First-principles data

At the DFT-PBEsol level, the (010) surface of K2AgVS4 in Fddd (9.6 Å film) shows a surface energy of 0.3 J/m².
According to HSE12s, a neutral In monovacancy in ScInTe2 in R3m, no. 160 (28-atom cell) has a density of states within about 0.4 eV of the Fermi level of 0.124 states/eV per atom.
At the DFT-HSE06 level, Se at the I position in FrICl2 in R-3m, no. 166 (1 in 8) shows a calculated widest gap near the Fermi level of 1.593 eV, a net spin moment of the cell of 1 μB and a largest spin moment on one atom of 0.504 μB.
According to DFT-r2SCAN, the (100) surface plane of sodium zinc arsenate in I-4, no. 82 (7.7 Å film) has a calculated band gap of 3.4 eV.
At the DFT-HSE06 level, the (10-10) surface plane of cadmium oxide in P63/mmc, no. 194 (10.0 Å film) shows a mean distance to the nearest neighbour of 2.188 Å, a distance between the film's outermost nuclei of 7.686 Å and a shortest distance between two atoms of 2.166 Å.
At the PBEsol+DMFT level, the (11-20) surface plane of Co3Pt2NiSi3 in P3m1, no. 156 (3.8 Å film) shows a largest lasting moment of a d shell in the paramagnet of 1.055 μB, a largest instantaneous moment of a d shell of 1.630 μB and a mass enhancement of the quasiparticles of 2.848.
At the mBEEF level, Hf2Nb4C3 in C2/m, no. 12 shows a formation energy of -0.6 eV per atom.
At the DFT-HSE06 level, the (11-20) surface plane of BaGdO2 in R-3m, no. 166 (7.1 Å film) shows a net magnetic moment of 2.0 μB per atom.
At the rev-vdW-DF2 level, Li at the Cd position in chalcopyrite cadmium tin arsenide (1 in 8) (remark: doubtful) shows a substitution energy of -0.2 eV.
At the vdW-DF2 level, Zn substituting for Au in LaAuO in P4/nmm (1 in 16) (remark: doubtful: it includes the strain energy of another functional's geometry) shows a substitution energy of 0.7 eV.
According to DFT (LDA), the (10-10) surface of MnAl6Si2 in P-62m (5.9 Å film) has a calculated band gap of 0.0 eV.
At the TM level, the (100) surface of SrInAlTe4 in P4/nbm (12.4 Å film) shows an electron affinity of 4.2 eV.
At the PET-OMAD-S (machine-learned potential) level, the (100) surface plane of HfTiZnGa in I-4m2, no. 119 (8.2 Å film) shows a surface energy of 1.7 J/m².
According to HISS+SOC, the (100) surface plane of Ta4CoSi in I422, no. 97 (9.2 Å film) has a calculated band gap of 0.0 eV.
At the DFT-HSE06 level, the (110) surface plane of HfPd4Zn5 in P4/mmm, no. 123 (6.5 Å film) shows a calculated band gap of 0.0 eV.
At the DFT-r2SCAN level, Cd at the Mg position in MgWPt2 in P4/mmm, no. 123 (1 in 8) shows a density of states within about 0.4 eV of the Fermi level of 0.476 states/eV per atom.
According to r²SCAN+D3(BJ), P substituting for S (site 1 of 4) in In3GaSe2S2 in Pm (1 in 8) has a substitution energy of 2.0 eV.
According to DFT-HSE06, the (001) surface plane of ScPtIn2 in Cmcm, no. 63 (11.4 Å film) has a work function of 4.0 eV.
At the DFT-r2SCAN level, a (110) film of HfZrCSi (about 12 Å thick (on the ordered crystal's own axes), with Ge for the outermost Si) shows a density of states within about 0.2 eV of the Fermi level of 0.198 states/eV per atom.
According to BLYP, Pt at the Ir position in CrIr3 in Pm-3m, no. 221 (1 in 24) (remark: doubtful: it includes the strain energy of another functional's geometry) has a substitution energy of 0.0 eV.
As measured, undoped WO3 (monoclinic, P21/c) has a band gap of 2.79 eV (powder, sheet-like crystals with predominant {002} facets). At the DFT-PBEsol level, Te substituting for W in WO3 in Pbcn (1 in 8) (remark: doubtful: the cell isn't fully relaxed) shows a calculated widest gap near the Fermi level of 1.644 eV and a calculated gap between filled and empty levels of 1.644 eV.
At the optB88-vdW level, Br at the O position in LiNbO3-type magnesium titanate (1 in 24) shows a net spin moment of the cell of 0.999 μB and a largest spin moment on one atom of 0.619 μB.
According to DFT-HSE06, Cd3Zn3Se5Te in Cm has a volume of 27 Å³ per atom.
At the DFT-r2SCAN level, a neutral Pt antisite on the Cu site in Pt3Cu in Cmmm, no. 65 (32-atom cell) shows a density of states within about 0.4 eV of the Fermi level of 0.953 states/eV per atom.